Relaxed structures from a DFT study of atomic H adsorbed on Al/Co-terminated CoAl(110) precovered with 3.3 CH2CHCH2 per nm²

They can include metastable forms and reference structures, such as a clean host or a free molecule. Learned potentials proposed many of the starting structures, and made any amorphous part.

A slab (Al32C9Co32H16), relaxed in rev-vdW-DF2 with the first 32 atoms held:
89
Lattice="9.8332 0 0 -3.2777 9.2708 0 0 0 22.5" pbc="T T F"
Al 0 0 6
Co 2.458 0 6
Al 4.917 0 6
Co 7.375 0 6
Co -0.819 2.318 6
Al 1.639 2.318 6
Co 4.097 2.318 6
Al 6.555 2.318 6
Al -1.639 4.635 6
Co 0.819 4.635 6
Al 3.278 4.635 6
Co 5.736 4.635 6
Co -2.458 6.953 6
Al 0 6.953 6
Co 2.458 6.953 6
Al 4.917 6.953 6
Co 0.819 1.159 8.007
Al 3.278 1.159 8.007
Co 5.736 1.159 8.007
Al 8.194 1.159 8.007
Al 0 3.477 8.007
Co 2.458 3.477 8.007
Al 4.917 3.477 8.007
Co 7.375 3.477 8.007
Co -0.819 5.794 8.007
Al 1.639 5.794 8.007
Co 4.097 5.794 8.007
Al 6.555 5.794 8.007
Al -1.639 8.112 8.007
Co 0.819 8.112 8.007
Al 3.278 8.112 8.007
Co 5.736 8.112 8.007
Al 0.002 0.007 10.031
Co 2.447 0.02 9.99
Al 4.918 0.007 9.975
Al 1.633 2.318 10.041
Co 4.083 2.321 9.991
Al 6.546 2.309 10.04
Co 9.007 2.309 9.997
Co 0.818 4.639 9.985
Al 3.276 4.643 10.034
Co 5.728 4.637 10.021
Al 8.191 4.637 10.038
Co -2.451 6.947 9.992
Al -0.003 6.957 10.025
Co 2.471 6.954 10.009
Co 4.113 9.256 10.006
Al 4.913 6.954 10.051
Co 0.851 8.22 11.93
Co 5.648 1.073 11.969
Al 8.104 1.205 12.031
Al 4.951 3.42 12.018
Al 0.032 3.461 11.961
Co 2.469 3.552 12.04
Al 1.557 5.856 11.995
Al 6.506 5.851 11.994
Al -1.575 8.096 11.975
Co 0.757 1.162 12.122
Al 3.205 1.208 12.066
Co 7.386 3.51 12.076
Co 4.031 5.75 12.136
Co -0.852 5.776 12.116
Al 3.325 8.08 12.063
Co 5.8 8.166 12.052
H 1.841 9.084 13.005
C -0.158 0.456 13.983
C 3.004 3.735 14.005
C 3.947 4.878 14.038
C 7.906 5.072 13.96
C 6.347 8.263 13.993
C 1.067 1.184 14.128
C 7.675 3.63 14.066
C -0.628 5.679 14.123
C 3.433 6.215 14.051
H 7.045 5.703 14.246
H 8.75 0.962 14.305
H 2.363 6.322 14.294
H -2.533 7.836 14.352
H 1.928 0.627 14.521
H 1.003 2.193 14.54
H 3.418 2.828 14.469
H 8.533 3.092 14.499
H 2.049 3.98 14.502
H 4.934 4.707 14.489
H 0.149 5.02 14.534
H 6.755 3.341 14.588
H -0.589 6.678 14.57
H 4.019 6.989 14.553
H 5.529 7.842 14.592

A slab (Al32C9Co32H16), relaxed in rev-vdW-DF2 with the first 32 atoms held:
89
Lattice="9.8332 0 0 -3.2777 9.2708 0 0 0 22.5" pbc="T T F"
Al 0 0 6
Co 2.458 0 6
Al 4.917 0 6
Co 7.375 0 6
Co -0.819 2.318 6
Al 1.639 2.318 6
Co 4.097 2.318 6
Al 6.555 2.318 6
Al -1.639 4.635 6
Co 0.819 4.635 6
Al 3.278 4.635 6
Co 5.736 4.635 6
Co -2.458 6.953 6
Al 0 6.953 6
Co 2.458 6.953 6
Al 4.917 6.953 6
Co 0.819 1.159 8.007
Al 3.278 1.159 8.007
Co 5.736 1.159 8.007
Al 8.194 1.159 8.007
Al 0 3.477 8.007
Co 2.458 3.477 8.007
Al 4.917 3.477 8.007
Co 7.375 3.477 8.007
Co -0.819 5.794 8.007
Al 1.639 5.794 8.007
Co 4.097 5.794 8.007
Al 6.555 5.794 8.007
Al -1.639 8.112 8.007
Co 0.819 8.112 8.007
Al 3.278 8.112 8.007
Co 5.736 8.112 8.007
Co 2.463 0.005 9.996
Al 4.925 0.004 10.05
Co 7.36 0.01 10.005
Al 1.637 2.31 10.04
Co 4.093 2.318 10.013
Al 6.55 2.313 10.039
Co 9.013 2.307 9.999
Al -1.632 4.637 10.047
Co 0.818 4.643 10.001
Al 3.285 4.64 10.034
Co 5.757 4.631 9.988
Co -2.451 6.934 9.994
Al 0.001 6.944 10.031
Al 4.915 6.947 9.973
Co 2.449 6.96 9.992
Al -3.275 9.266 10.026
Co 5.69 8.007 11.932
Al 3.341 1.103 12.02
Al 8.259 1.078 12.019
Al -0.032 3.496 11.972
Al 4.876 3.549 12.002
Al 1.731 5.735 12.024
Co 4.184 5.877 11.962
Al -1.69 8.125 11.962
Co 0.802 8.057 12.047
Al 3.238 8.125 12.037
Co 0.853 1.156 12.125
Co 5.777 1.214 12.143
Co 2.431 3.424 12.065
Co 7.378 3.414 12.053
Al 6.628 5.745 12.075
Co -0.758 5.84 12.131
H 4.758 7.085 13.009
C 1.856 1.768 13.975
C 6.736 1.754 14.025
C 7.23 3.134 14.046
C 2.078 3.218 14.044
C 0.124 6.389 14.01
C 0.661 7.756 14.037
C 0.561 1.165 14.134
C 5.342 1.461 14.124
C -1.281 6.135 14.095
H 2.715 1.145 14.272
H 7.433 0.97 14.359
H 4.711 2.305 14.437
H 0.803 5.603 14.37
H -1.908 6.993 14.38
H 0.516 0.153 14.548
H -0.219 1.816 14.546
H 8.213 3.238 14.526
H 1.206 3.74 14.472
H 6.519 3.834 14.513
H 1.65 7.813 14.515
H -0.025 8.466 14.529
H 5.053 0.522 14.594
H 2.979 3.524 14.592
H -1.605 5.215 14.58

A slab (Al32C9Co32H16), relaxed in rev-vdW-DF2 with the first 32 atoms held:
89
Lattice="9.8332 0 0 -3.2777 9.2708 0 0 0 22.5" pbc="T T F"
Al 0 0 6
Co 2.458 0 6
Al 4.917 0 6
Co 7.375 0 6
Co -0.819 2.318 6
Al 1.639 2.318 6
Co 4.097 2.318 6
Al 6.555 2.318 6
Al -1.639 4.635 6
Co 0.819 4.635 6
Al 3.278 4.635 6
Co 5.736 4.635 6
Co -2.458 6.953 6
Al 0 6.953 6
Co 2.458 6.953 6
Al 4.917 6.953 6
Co 0.819 1.159 8.007
Al 3.278 1.159 8.007
Co 5.736 1.159 8.007
Al 8.194 1.159 8.007
Al 0 3.477 8.007
Co 2.458 3.477 8.007
Al 4.917 3.477 8.007
Co 7.375 3.477 8.007
Co -0.819 5.794 8.007
Al 1.639 5.794 8.007
Co 4.097 5.794 8.007
Al 6.555 5.794 8.007
Al -1.639 8.112 8.007
Co 0.819 8.112 8.007
Al 3.278 8.112 8.007
Co 5.736 8.112 8.007
Al 0.001 0.008 9.976
Al 4.917 0.007 10.031
Co 7.361 0.022 9.989
Al 1.629 2.311 10.039
Co 4.091 2.309 9.999
Al 6.548 2.32 10.038
Co 8.999 2.321 9.99
Al -1.641 4.644 10.033
Co 0.811 4.638 10.019
Al 3.275 4.638 10.039
Co 5.735 4.639 9.988
Co 2.464 6.946 9.99
Co -2.449 6.955 10.01
Al 4.913 6.957 10.025
Co -0.806 9.259 10.005
Al -0.007 6.956 10.054
Co 5.772 8.217 11.932
Co 0.735 1.071 11.969
Al 3.186 1.203 12.036
Al 0.035 3.424 12.012
Al 4.95 3.459 11.963
Co 7.387 3.549 12.038
Al 1.59 5.851 11.994
Al 6.476 5.858 12.002
Al 3.34 8.092 11.968
Co 5.678 1.155 12.122
Al 8.117 1.211 12.053
Co 2.47 3.51 12.075
Co -0.884 5.746 12.134
Co 4.064 5.776 12.118
Al -1.599 8.085 12.072
Co 0.882 8.164 12.053
H 9.581 0.155 13.011
C 4.78 0.459 13.986
C 7.953 3.713 13.997
C -0.95 4.867 14.033
C 2.988 5.072 13.962
C 1.413 8.267 13.998
C 6.026 1.151 14.125
C 2.762 3.628 14.064
C 4.285 5.682 14.127
C -1.483 6.195 14.051
H 2.125 5.699 14.248
H 3.872 0.989 14.315
H 7.28 6.287 14.297
H 2.353 7.815 14.363
H 6.874 0.567 14.508
H 5.994 2.159 14.542
H 8.379 2.809 14.458
H 3.623 3.094 14.496
H 6.997 3.945 14.498
H 0.039 4.708 14.485
H 5.064 5.026 14.537
H 1.844 3.336 14.588
H 4.32 6.681 14.572
H -0.908 6.977 14.553
H 0.579 7.872 14.592

A slab (Al32C9Co32H16), relaxed in rev-vdW-DF2 with the first 32 atoms held:
89
Lattice="9.8332 0 0 -3.2777 9.2708 0 0 0 22.5" pbc="T T F"
Al 0 0 6
Co 2.458 0 6
Al 4.917 0 6
Co 7.375 0 6
Co -0.819 2.318 6
Al 1.639 2.318 6
Co 4.097 2.318 6
Al 6.555 2.318 6
Al -1.639 4.635 6
Co 0.819 4.635 6
Al 3.278 4.635 6
Co 5.736 4.635 6
Co -2.458 6.953 6
Al 0 6.953 6
Co 2.458 6.953 6
Al 4.917 6.953 6
Co 0.819 1.159 8.007
Al 3.278 1.159 8.007
Co 5.736 1.159 8.007
Al 8.194 1.159 8.007
Al 0 3.477 8.007
Co 2.458 3.477 8.007
Al 4.917 3.477 8.007
Co 7.375 3.477 8.007
Co -0.819 5.794 8.007
Al 1.639 5.794 8.007
Co 4.097 5.794 8.007
Al 6.555 5.794 8.007
Al -1.639 8.112 8.007
Co 0.819 8.112 8.007
Al 3.278 8.112 8.007
Co 5.736 8.112 8.007
Co 2.452 0.007 9.992
Co -0.817 2.314 9.986
Al 1.642 2.316 10.038
Co 4.106 2.316 10.021
Al 6.557 2.31 10.034
Al -1.633 4.635 10.042
Co 0.826 4.644 9.997
Al 3.287 4.644 10.04
Co 5.75 4.633 9.991
Co -2.446 6.933 9.99
Al -0.002 6.946 10.031
Al 4.915 6.946 9.975
Co 2.443 6.968 10.005
Al -3.274 9.267 10.024
Co 4.085 9.27 10.009
Al 4.921 -0.001 10.051
Co 5.705 8.003 11.93
Al 3.327 1.102 11.995
Al 8.277 1.097 11.995
Co 7.364 3.399 12.041
Al -0.032 3.492 11.961
Al 4.882 3.533 12.019
Al 1.729 5.748 12.031
Co 4.186 5.881 11.97
Al -1.703 8.128 11.974
Co 0.853 1.177 12.116
Co 5.803 1.202 12.134
Co 2.447 3.442 12.075
Al 6.629 5.745 12.067
Co -0.756 5.792 12.123
Co 0.756 8.058 12.051
Al 3.231 8.144 12.063
H 4.714 7.141 13.004
C 6.405 0.733 14.047
C 1.923 1.876 13.962
C 5.885 2.068 14.038
C 6.825 3.214 14.005
C 0.153 6.495 13.984
C 0.213 7.958 13.994
C 0.624 1.269 14.124
C 2.152 3.319 14.064
C -1.076 5.775 14.129
H 2.784 1.247 14.25
H 7.475 0.631 14.289
H 1.075 5.983 14.306
H -0.738 8.392 14.353
H -0.154 1.927 14.533
H 4.898 2.235 14.49
H 7.781 2.971 14.502
H 1.292 3.856 14.496
H 6.409 4.12 14.469
H -1.019 4.766 14.543
H -1.934 6.339 14.519
H 0.585 0.27 14.568
H 3.07 3.61 14.589
H 1.034 8.375 14.592
H 2.546 9.227 14.55

A slab (Al32C9Co32H16), relaxed in rev-vdW-DF2 with the first 32 atoms held:
89
Lattice="9.8332 0 0 -3.2777 9.2708 0 0 0 22.5" pbc="T T F"
Al 0 0 6
Co 2.458 0 6
Al 4.917 0 6
Co 7.375 0 6
Co -0.819 2.318 6
Al 1.639 2.318 6
Co 4.097 2.318 6
Al 6.555 2.318 6
Al -1.639 4.635 6
Co 0.819 4.635 6
Al 3.278 4.635 6
Co 5.736 4.635 6
Co -2.458 6.953 6
Al 0 6.953 6
Co 2.458 6.953 6
Al 4.917 6.953 6
Co 0.819 1.159 8.007
Al 3.278 1.159 8.007
Co 5.736 1.159 8.007
Al 8.194 1.159 8.007
Al 0 3.477 8.007
Co 2.458 3.477 8.007
Al 4.917 3.477 8.007
Co 7.375 3.477 8.007
Co -0.819 5.794 8.007
Al 1.639 5.794 8.007
Co 4.097 5.794 8.007
Al 6.555 5.794 8.007
Al -1.639 8.112 8.007
Co 0.819 8.112 8.007
Al 3.278 8.112 8.007
Co 5.736 8.112 8.007
Al 0.005 0.005 10.038
Co 2.446 0.007 10.005
Al 4.922 0.004 9.972
Co -0.82 2.321 10.01
Co 4.09 2.323 9.992
Al 6.554 2.308 10.035
Al -1.633 4.638 10.041
Co 0.816 4.628 9.994
Al 3.286 4.637 10.031
Co 5.728 4.633 10.004
Al 4.92 6.945 10.044
Co -2.448 6.957 10.001
Al 0.006 6.951 10.027
Co 2.481 6.951 9.995
Co 4.109 9.251 9.988
Al 1.641 2.306 10.052
Co 0.897 8.197 11.931
Co 5.684 1.051 11.961
Al 3.254 1.191 12.046
Al 8.116 1.172 11.996
Al 0.074 3.434 12.019
Al 5.001 3.406 12.029
Co 2.503 3.518 12.047
Al 1.602 5.837 11.958
Al 6.523 5.815 11.974
Al -1.538 8.078 12.023
Co 0.781 1.104 12.14
Co 7.413 3.512 12.068
Co 4.066 5.723 12.13
Co -0.81 5.758 12.13
Al 3.355 8.055 12.062
Co 5.795 8.129 12.053
H 1.894 9.065 13.003
C 2.76 3.758 14.036
C -1.053 4.595 13.977
C 3.836 4.761 14.02
C 5.963 8.37 14.048
C -2.703 9.254 14.017
C 0.45 1.402 14.13
C 7.499 3.882 14.051
C -0.939 6.018 14.138
C 3.543 6.16 14.074
H -0.168 4.006 14.273
H 2.505 6.422 14.333
H -1.742 8.817 14.333
H 4.81 4.431 14.408
H -0.535 1.757 14.463
H 3.068 2.816 14.511
H 1.847 4.133 14.529
H 6.706 4.511 14.487
H -1.825 6.521 14.546
H 6.16 7.401 14.529
H 5.082 8.841 14.513
H 1.272 1.947 14.593
H 7.53 2.925 14.588
H -0.01 6.412 14.56
H 4.259 6.814 14.571

A slab (Al32C9Co32H15), relaxed in rev-vdW-DF2 with the first 32 atoms held:
88
Lattice="9.8332 0 0 -3.2777 9.2708 0 0 0 22.5" pbc="T T F"
Al 0 0 6
Co 2.458 0 6
Al 4.917 0 6
Co 7.375 0 6
Co -0.819 2.318 6
Al 1.639 2.318 6
Co 4.097 2.318 6
Al 6.555 2.318 6
Al -1.639 4.635 6
Co 0.819 4.635 6
Al 3.278 4.635 6
Co 5.736 4.635 6
Co -2.458 6.953 6
Al 0 6.953 6
Co 2.458 6.953 6
Al 4.917 6.953 6
Co 0.819 1.159 8.007
Al 3.278 1.159 8.007
Co 5.736 1.159 8.007
Al 8.194 1.159 8.007
Al 0 3.477 8.007
Co 2.458 3.477 8.007
Al 4.917 3.477 8.007
Co 7.375 3.477 8.007
Co -0.819 5.794 8.007
Al 1.639 5.794 8.007
Co 4.097 5.794 8.007
Al 6.555 5.794 8.007
Al -1.639 8.112 8.007
Co 0.819 8.112 8.007
Al 3.278 8.112 8.007
Co 5.736 8.112 8.007
Co 2.454 0.006 9.991
Co 7.362 0.004 10.007
Co -0.819 2.317 9.983
Al 1.641 2.315 10.034
Co 4.105 2.313 10.017
Al 6.556 2.31 10.038
Al -1.639 4.641 10.049
Co 0.822 4.644 9.993
Al 3.286 4.642 10.03
Co 5.753 4.627 9.987
Co -2.44 6.932 9.987
Al 0 6.947 10.033
Al 4.915 6.947 9.99
Co 2.438 6.969 10.002
Al -3.274 9.268 10.021
Al 1.652 9.266 10.064
Co 4.154 5.843 11.938
Co 5.723 8.044 11.912
Al 3.327 1.102 11.995
Al 8.272 1.105 12
Co 7.364 3.414 12.044
Al -0.033 3.495 11.959
Al 4.88 3.527 12.018
Al 1.725 5.748 12.031
Al -1.697 8.127 11.977
Co 0.854 1.18 12.108
Co 5.8 1.206 12.143
Co 2.441 3.441 12.063
Co -0.763 5.792 12.122
Al 6.585 5.776 12.108
Co 0.76 8.058 12.057
Al 3.278 8.115 12.112
C 1.912 1.871 13.949
C 5.891 2.122 14.04
C 6.863 3.237 14.011
C 0.175 6.501 13.978
C 0.198 7.965 13.994
C 6.364 0.772 14.072
C 0.615 1.26 14.114
C 2.137 3.317 14.05
C -1.034 5.748 14.13
H 2.775 1.247 14.242
H 7.428 0.636 14.321
H 1.113 6.013 14.294
H -0.765 8.374 14.351
H -0.165 1.916 14.525
H 4.9 2.325 14.47
H 7.81 2.965 14.508
H 1.274 3.851 14.481
H 6.473 4.156 14.472
H -0.944 4.741 14.541
H -1.904 6.286 14.53
H 5.753 0.019 14.573
H 0.578 0.261 14.558
H 3.052 3.612 14.579
H 1.007 8.401 14.593
